DFT results

PBEsol gives Ge3SnPb4 (No. 8) an atomic volume of 32.8 Å³/atom.
N12 gives CsInF3 (No. 148) an atomic volume of 20.7 Å³/atom.
PBEsol predicts that Ba6Mg6In4GaGe (No. 189) has an atomic volume of 31.0 Å³/atom.
r²SCAN gives Al2SeSTe (No. 9) (remark: doubtful: two programs disagree under PBEsol) an atomic volume of 27.2 Å³/atom.
PBEsol predicts that MgRhCuSn (No. 216) has an atomic volume of 15.5 Å³/atom.
r²SCAN gives Ta2MoZn2 (No. 127) an atomic volume of 15.7 Å³/atom.
r²SCAN gives Ba2Y2Ge2O (No. 139) an atomic volume of 27.6 Å³/atom.
PBEsol predicts that SrPtIn2 (No. 11) has an atomic volume of 23.9 Å³/atom.